First-principles data

crystal, case, theory, remark, result
bare TiN(100) against amorphous SiO2 terminated by 4.1 OH per nm², "initial uptake of bis(ethylbenzene)molybdenum after the inhibitor acetylacetone (enol) (100 Pa; a layer with a one-molecule gap in each cell wherever it stays), under 10 Pa of precursor", transition-state theory on optB88-vdW//r²SCAN+rVV10 (no better than guessing on published processes), "r2SCAN+rVV10 missed its lab check on sticking probabilities; first steps on ideal surfaces, not a film's selectivity; one patch of a glass that a learned potential made; the limits are for a further step that takes 1 s or no time; the slab has a lower form; this approach missed its lab check on selectivity; uptake on SiO2 is rough; uptake on TiN(100) is rough", lower limit of log10 of the uptake rate on TiN(100) over that on SiO2 (150 °C) -18.7; lower limit of log10 of the uptake rate on TiN(100) over that on SiO2 (250 °C) -14.2; lower limit of log10 of the uptake rate on TiN(100) over that on SiO2 (350 °C) -11.9; upper limit of log10 of the uptake rate on TiN(100) over that on SiO2 (150 °C) -15.6; upper limit of log10 of the uptake rate on TiN(100) over that on SiO2 (250 °C) -9.9; upper limit of log10 of the uptake rate on TiN(100) over that on SiO2 (350 °C) -6.1
gaseous Ir(hfac)(CO)2, hfac: hexafluoroacetylacetonate, PBE0-D3(BJ), -, dipole moment 0.81 D; HOMO energy -7.57 eV; computed HOMO-LUMO gap 4.36 eV; zero-point energy 226.3 kJ/mol; standard entropy at 298 K 555 J/(mol K)
"SiOCH model surface of methylated a-SiO2 (2.8 Si-CH3/nm², 1.4 OH/nm²)", "reaction O-H* + CoCp2 → O-Co(C5H5)* + CpH (CoCp2 = bis(cyclopentadienyl)cobalt), surface cell area 1.45 nm²", r²SCAN+rVV10, not checked against measurements; one patch of a glass that a learned potential made; the slab may have a lower form, "reaction energy (from the separated reactants to the adsorbed products) -0.44 eV; reaction energy (from the separated reactants to the separated products, with the surface annealed) 0.68 eV"
the gas-phase dissociative ionization e⁻ + RhCp(CO)(NCMe) → RhCp(NCMe)⁺ + CO + 2 e⁻, NCMe: acetonitrile, r²SCAN-D4//ωB97X-D3(BJ), not checked against measurements, thermochemical threshold energy at 0 K 8.11 eV
gas-phase electron-impact dissociative ionization CHFClBr + e⁻ → Cl⁺ + CHFBr + 2e⁻, -, CCSD(T)//ωB97X-D3(BJ), -, thermochemical threshold energy at 0 K 16.32 eV
reaction in water with H2O and Ti(OH)3(OSi(OH)3) as reactants and Si(OH)4 and Ti(OH)4 as products, "solutes in molecular (undissociated) form, 1 M in pure water, implicit solvation only", ωB97M-V/C-PCM//B3LYP-D4, checked against only a few measurements, Gibbs energy of reaction at 25 °C 2.5 kJ/mol
aluminum nitride, "Mg_Al–H_i complex, lowest-energy structure taken separately for each charge", DD-r²SCAN, not checked against measurements, "relaxation volume (charge 0) 6.6 Å³; slope of the formation energy with tensile biaxial strain in the (001) plane (charge 0) -136 meV/%; slope of the formation energy with tensile strain under uniaxial stress along [100] (charge 0, minimum over orientations) -72 meV/%; slope of the formation energy with tensile strain under uniaxial stress along [100] (charge 0, maximum over orientations) -37 meV/%"
C2/m β-Ga2O3 with 2.5% Mo substitution on the Ga sublattice (9.5×10²⁰ dopants/cm³), "dopants: neutral and periodic, site neighbors: 6 O, lattice: undoped r2SCAN, SOC: off", LAK on r²SCAN geometries, not checked against measurements, "dopant scattering potential for electrons (rms matrix element times cell volume, between states 0.67 Å⁻¹ apart and 1.19 eV from the band edge) 32 eV Å³"